First-principles data

gas-phase dissociative ionization e⁻ + GeMe3(vinyl) → GeMe3 + C2H3⁺ + 2 e⁻ / r²SCAN-D4//ωB97X-D3(BJ) (remark: not checked against measurements) / thermochemical threshold at 0 K 12.25 eV
gas-phase EI fragmentation GeHI₂ + e⁻ → [GeHI]⁺ + I + 2e⁻ / ωB97M-V//ωB97X-D3(BJ) (remark: not checked against measurements) / thermochemical threshold at 0 K 10.24 eV
gas-phase dissociative ionization e⁻ + InMe2(iPr) → InMe2⁺ + iPr + 2 e⁻ / B2GP-PLYP-D3(BJ)//ωB97X-D3(BJ) (remark: not checked against measurements) / thermochemical threshold at 0 K 8.04 eV
gas-phase dissociative electron attachment e⁻ + CH2(SiMe3)2 → (CH3)3SiCHSi(CH3)3 + H⁻, parent molecule: bis(trimethylsilyl)methane / r²SCAN-D4//ωB97X-D3(BJ) (remark: not checked against measurements) / thermochemical threshold at 0 K 3.30 eV
the gas-phase dissociative ionization e⁻ + La(SiH3)Cl2 → La(SiH3)Cl + Cl⁺ + 2 e⁻ / B2GP-PLYP-D3(BJ)//ωB97X-D3(BJ) (remark: not checked against measurements) / thermochemical threshold at 0 K 18.11 eV
gas-phase ion-pair formation e⁻ + Mo(CO)2(PMe3) → Mo(CO)(PMe3)⁻ + CO⁺ + e⁻ / r²SCAN-D4//ωB97X-D3(BJ) (remark: not checked against measurements; a ground state's spin is unsure) / thermochemical threshold at 0 K 16.05 eV
gas-phase dissociative ionization e⁻ + AlMe(OiPr) → AlMe⁺ + OiPr + 2 e⁻ / CCSD(T)//ωB97X-D3(BJ) (remark: not checked against measurements) / thermochemical threshold at 0 K 11.31 eV
gas-phase EI fragmentation CF₃SF₅ + e⁻ → [SF₅CF₂]⁺ + F + 2e⁻, parent molecule: trifluoromethylsulfur pentafluoride / B2GP-PLYP-D3(BJ)//ωB97X-D3(BJ) (remark: not checked against measurements) / thermochemical threshold at 0 K 14.24 eV
gas-phase electron-impact dissociative ionization CaS + e⁻ → S⁺ + Ca + 2e⁻ / CCSD(T)//ωB97X-D3(BJ) (remark: not checked against measurements) / thermochemical threshold at 0 K 13.42 eV
the gas-phase dissociative ionization e⁻ + TiCl(OH)3 → TiCl(OH)2⁺ + OH + 2 e⁻ / r²SCAN-D4//ωB97X-D3(BJ) (remark: not checked against measurements) / thermochemical threshold at 0 K 12.32 eV
gas-phase EI fragmentation CF₃COOH + e⁻ → [CF₂C(O)OH]⁺ + F + 2e⁻, parent molecule: trifluoroacetic acid / CCSD(T)//ωB97X-D3(BJ) / thermochemical threshold at 0 K 13.97 eV
the gas-phase dissociative ionization e⁻ + GeF → Ge + F⁺ + 2 e⁻ / r²SCAN-D4//ωB97X-D3(BJ) (remark: not checked against measurements; an atom's spin-orbit lowering may be too small) / thermochemical threshold at 0 K 22.85 eV
the gas-phase dissociative ionization e⁻ + SiMe(NC4H8) → Si(NC4H8)⁺ + CH3 + 2 e⁻, ligand: pyrrolidino / ωB97M-V//ωB97X-D3(BJ) (remark: not checked against measurements) / thermochemical threshold at 0 K 9.26 eV
the gas-phase dissociative ionization e⁻ + ZnMeBr → ZnMe⁺ + Br + 2 e⁻ / r²SCAN-D4//ωB97X-D3(BJ) (remark: not checked against measurements) / thermochemical threshold at 0 K 11.57 eV
electron-impact ion-pair formation from gas-phase SiCl₂(C₂H₄) giving rearranged SiCl(C₂H₄)⁺ and Cl⁻ / PBE0-D3(BJ)//ωB97X-D3(BJ) (remark: not checked against measurements) / thermochemical threshold at 0 K 8.37 eV
gas-phase dissociative ionization e⁻ + Hf(NMe2)3(OiPr) → Hf(NMe2)2(OiPr)⁺ + NMe2 + 2 e⁻ / r²SCAN-D4//ωB97X-D3(BJ) (remark: not checked against measurements) / thermochemical threshold at 0 K 9.22 eV
the gas-phase dissociative electron attachment e⁻ + BF3(OMe2) → BF2(OMe2) + F⁻ / r²SCAN-D4//ωB97X-D3(BJ) (remark: not checked against measurements) / thermochemical threshold at 0 K 3.93 eV
dissociative electron attachment to gas-phase OsOCl yielding Cl⁻ and OsO / CCSD(T)//ωB97X-D3(BJ) (remark: not checked against measurements; some of this molecule's thresholds have a large triples correction; a ground state's spin is unsure; lacks the spin-orbit correction) / thermochemical threshold at 0 K 0.83 eV
the gas-phase ion-pair formation e⁻ + TiCl3(NEtMe) → TiCl3⁻ + NEtMe⁺ (rearranged) + e⁻ / PBE0-D3(BJ)//ωB97X-D3(BJ) (remark: not checked against measurements) / thermochemical threshold at 0 K 6.24 eV
dissociative ionization of gaseous CoI(CO)₂ by electron impact to give CoI(CO) + CO⁺ + 2 e⁻ / r²SCAN-D4//ωB97X-D3(BJ) (remark: not checked against measurements) / thermochemical threshold at 0 K 15.16 eV
the gas-phase dissociative electron attachment e⁻ + AlMe(Me-amd) → Al(Me-amd)⁻ + CH3, Me-amd: N,N'-dimethylacetamidinato / r²SCAN-D4//ωB97X-D3(BJ) (remark: not checked against measurements) / thermochemical threshold at 0 K 2.23 eV
the gas-phase dissociative ionization e⁻ + Ru(EtCp)Me(CO) → Ru(EtCp)Me⁺ + CO + 2 e⁻ / PBE0-D3(BJ)//ωB97X-D3(BJ) (remark: not checked against measurements) / thermochemical threshold at 0 K 8.75 eV
dissociative electron capture by gaseous RuHCl to give RuCl⁻ and atomic hydrogen / PBE0-D3(BJ)//ωB97X-D3(BJ) (remark: not checked against measurements; a ground state's spin is unsure) / thermochemical threshold at 0 K 1.03 eV
dissociative ionization of gaseous Ru(C₄H₆)(CO)₃ by electron impact to give Ru(C₄H₆)(CO)₂ + CO⁺ + 2 e⁻, ligand: butadiene / ωB97M-V//ωB97X-D3(BJ) (remark: not checked against measurements) / thermochemical threshold at 0 K 15.83 eV